First-principles data

formula, space group, method, remark, ΔH_f [eV atom⁻¹]
GaWO4F, No. 129, HSE06, -, -2.17
intermetallic CrMo2Pd6Zn3, No. 65, HSE06, not the ground state, -0.36
NaAgAlF6, C2, PBEsol, -, -2.52
intermetallic TaCo3Zn2, No. 123, PBEsol, -, -0.14
Sn4Se3S3, No. 10, r²SCAN, doubtful: it includes the strain energy of another functional's geometry, -0.41
zirconium titanium zinc nitride ZrTi3Zn2N2, No. 6, PET-OMat-S (machine-learned potential), -, -1.03
intermetallic MnAlSn, No. 107, r²SCAN, "doubtful: the cells may be in different spin or electronic states, so their differences needn't come from the stated change", 0.21
indium gallium magnesium oxide InGaMgO4, No. 74, r²SCAN, -, -2.22
cesium potassium sodium telluride CsKNa2Te2, No. 99, LDA, doubtful: it includes the strain energy of another functional's geometry, -1.00
BaZnAl3, I-4m2, r2SCAN-L, -, -0.29
intermetallic AgTaNb2W4, No. 12, PBEsol, -, 0.20
Hg2SiGeSe2, No. 7, vdW-DF2, doubtful: it relaxed to a cell whose proportions differ from the given one's by over 8%, -0.08